Q: What does r2SCAN with spin–orbit coupling give for mobile holes (h⁺) in Rh<sub>2</sub>GaBiS<sub>6</sub> [P2<sub>1</sub>/m] (remark: The undoped crystal's own electrons and holes change the coefficient by 10 μV/K or more up to 10¹⁸ per cm³ at 600 K and up to 10¹⁹ at 900 K, and the second set's often at heavier doping and lower temperature too. Those values hang on the gap, and on giving electrons and holes the same relaxation time. r2SCAN usually makes a gap too narrow. HSE06 gives these bands a gap of 1.55 eV)?
A: The Seebeck coefficient at 900 K (doping 1e+18 per cm³) is 57 μV/K, the Seebeck coefficient at 900 K (doping 1e+19 per cm³) is 410 μV/K, the Seebeck coefficient at 900 K (doping 1e+20 per cm³) is 288 μV/K and the Seebeck coefficient at 900 K (doping 1e+21 per cm³) is 121 μV/K.

Q: What does r2SCAN+rVV10 give for HgTlCl<sub>3</sub> [Pnma]?
A: The rms displacement along one axis at 0 K (Tl) is 0.048 Å, the rms displacement along one axis at 0 K (Hg) is 0.045 Å and the rms displacement along one axis at 0 K (Cl) is 0.066 Å.

Q: What does r2SCAN with spin–orbit coupling give for CuTe<sub>2</sub>Br [P2<sub>1</sub>/c] (remark: The undoped crystal's own electrons and holes change the coefficient by 10 μV/K or more up to 10¹⁸ per cm³ at 600 K and up to 10²⁰ at 900 K, and the second set's often at heavier doping and lower temperature too. Those values, of which some even have their sign reversed, hang on the gap, and on giving electrons and holes the same relaxation time. r2SCAN usually makes a gap too narrow. HSE06 gives these bands a gap of 1.25 eV)?
A: The undoped conductivity over relaxation time (best conducting, 600 K) is 0.014 ×10¹⁸ per Ω m s, the undoped conductivity over relaxation time (best conducting, 900 K) is 0.23 ×10¹⁸ per Ω m s, the undoped conductivity over relaxation time (second, 600 K) is 0.014 ×10¹⁸ per Ω m s, the undoped conductivity over relaxation time (second, 900 K) is 0.22 ×10¹⁸ per Ω m s, the undoped conductivity over relaxation time (third, 600 K) is 0.0064 ×10¹⁸ per Ω m s and the undoped conductivity over relaxation time (third, 900 K) is 0.094 ×10¹⁸ per Ω m s.

Task: estimate the HSE06 result for the Ta 4f7/2 core level of M-type LuTaO4 [C2/c].
Answer: binding energy from the valence band top 22.60 eV

Q: What does r2SCAN with spin–orbit coupling give for dysprosium oxytelluride [I4/mmm]?
A: The undoped conductivity over relaxation time (900 K) is 0.0048 ×10¹⁸ per Ω m s.

Task: estimate the r2SCAN with spin–orbit coupling result for electrons in Cs2PtC2 [P-3m1] (remark: The undoped crystal's own electrons and holes change the coefficient by 10 μV/K or more up to 10¹⁸ per cm³ at 900 K, and the second set's often at heavier doping and lower temperature too. Those values hang on the gap, and on giving electrons and holes the same relaxation time. r2SCAN usually makes a gap too narrow. HSE06 gives these bands a gap of 1.53 eV).
Answer: Seebeck coefficient at 900 K (doping 1e+18 per cm³) -420 μV/K, Seebeck coefficient at 900 K (doping 1e+19 per cm³) -436 μV/K, Seebeck coefficient at 900 K (doping 1e+20 per cm³) -259 μV/K and Seebeck coefficient at 900 K (doping 1e+21 per cm³) -117 μV/K

Task: estimate the HSE06 result for CaFe<sub>2</sub>Ti<sub>2</sub>P<sub>6</sub>O<sub>24</sub> [R3].
Answer: electronic permittivity 6.68, refractive index 2.59, birefringence 0.197, reflectance below the gap 0.196 and electronic polarisability 68.5 Å³ per formula unit

Task: estimate the r2SCAN+rVV10 result for Ba3Al2P4 [C2/c] (at 600 K).
Answer: median free path (heat carriers) 27 nm, median speed (heat carriers) 2.3 km/s and median lifetime (heat carriers) 10 ps